DFT results

AuZr2 (100) [I4/mmm, tetragonal], film thickness 9.9 Å by rev-vdW-DF2 (remark: doubtful: it includes the strain energy of another functional's geometry) -> surface energy γ 1.97 J/m2